compound, space group, method, result, experimental value
beta-ZrI₂, -, r2SCAN+rVV10, mass density 5.94 g/cm3; energy relative to competing phases -58 meV per atom; energy of cohesion 4.01 eV per atom, -
NaIO₂F₂, Cmcm, r2SCAN+rVV10, mass density 4.03 g/cm3; energy relative to competing phases -55 meV per atom; energy of cohesion 3.22 eV per atom, -
ordered SrCd₀.₅Zn₀.₅O₂, Cm, DFT (r2SCAN), mass density 6.02 g/cm3; energy of cohesion 4.39 eV per atom, -
Hg₂Pt₃O₈, P6₃/mmc, DFT (r2SCAN), mass density 10.41 g/cm3; energy relative to competing phases 83 meV per atom; energy of cohesion 3.62 eV per atom, -
CaBi2Cl2, R-3m, rev-vdW-DF2, mass density 5.25 g/cm3; energy relative to competing phases 85 meV per atom, -
Li₃MoF₆, R3, r2SCAN+U, mass density 3.65 g/cm3; energy relative to competing phases 6 meV per atom, -
Y₄B₅C₄, Immm, DFT (r2SCAN), mass density 4.68 g/cm3; energy relative to competing phases 48 meV per atom; total DOS at the Fermi energy 0.32 per eV per atom, -
CaSnO₃, R3̄, DFT (r2SCAN), mass density 5.14 g/cm3; energy relative to competing phases 13 meV per atom; energy of cohesion 5.26 eV per atom, "CaSnO3 (perovskite type, Pnma): density = 5.572 g/cm³ (X-ray cell volume)"
CaNi2Ge2, P-3m1, DFT (r2SCAN), mass density 5.50 g/cm3; energy relative to competing phases 203 meV per atom; energy of cohesion 4.18 eV per atom; total DOS at the Fermi energy 0.43 per eV per atom, -
Cu₃TiSe₄, P4̄3m, DFT (r2SCAN), mass density 5.16 g/cm3; energy relative to competing phases -22 meV per atom; energy of cohesion 3.95 eV per atom; total DOS at the Fermi energy 1.10 per eV per atom, -
ordered Ba₀.₅Sr₀.₅PtC₃, P6mm, DFT (r2SCAN), mass density 7.29 g/cm3; energy relative to competing phases 2 meV per atom; energy of cohesion 6.47 eV per atom; total DOS at the Fermi energy 0.32 per eV per atom, -
CsTaO₃, Pm3̄m, DFT (r2SCAN), mass density 8.65 g/cm3; energy of cohesion 6.05 eV per atom, -
ordered K₀.₅Na₀.₅MgF₃, R3, DFT (r2SCAN), mass density 3.08 g/cm3; energy relative to competing phases 24 meV per atom; energy of cohesion 4.58 eV per atom, -
Li₂CrF₅, C2/m, r2SCAN+U, mass density 3.02 g/cm3, -
CaTiF₆, R3̄, r2SCAN+rVV10, mass density 2.96 g/cm3; energy of cohesion 5.49 eV per atom, -
CsNaHfF₆, F4̄3m, DFT (r2SCAN), mass density 4.44 g/cm3; energy relative to competing phases 33 meV per atom; energy of cohesion 5.15 eV per atom, -
Pd4In2S, P4/mmm, DFT (r2SCAN), mass density 9.40 g/cm3; energy relative to competing phases 236 meV per atom; energy of cohesion 3.79 eV per atom; total DOS at the Fermi energy 0.26 per eV per atom, -
BaMgAs₂O₇, P1̄, r2SCAN+rVV10, mass density 4.86 g/cm3; energy relative to competing phases 7 meV per atom; energy of cohesion 4.96 eV per atom, -
ZrTi2H3, R-3m, DFT (r2SCAN), mass density 4.77 g/cm3; energy relative to competing phases 34 meV per atom; energy of cohesion 4.11 eV per atom; total DOS at the Fermi energy 0.30 per eV per atom, -
Rb2LiNbO4, P21, DFT (r2SCAN), mass density 3.95 g/cm3; energy of cohesion 5.04 eV per atom, -
NaCdP, P6₃mc, r2SCAN+rVV10, mass density 4.57 g/cm3; energy of cohesion 2.42 eV per atom, -
MgGaI3, R-3, optB86b-vdW, mass density 4.38 g/cm3; energy relative to competing phases 43 meV per atom, -
RhAsS, Pmn21, DFT (r2SCAN), mass density 6.90 g/cm3; energy relative to competing phases 33 meV per atom; energy of cohesion 4.47 eV per atom, "RhAsS (pyrite-type derivative): density = 7.22 g/cm³ (298 K, X-ray density)"
LiIrGa, P6₃/mmc, DFT (r2SCAN), mass density 11.64 g/cm3; energy relative to competing phases 46 meV per atom; energy of cohesion 4.30 eV per atom; total DOS at the Fermi energy 0.31 per eV per atom, -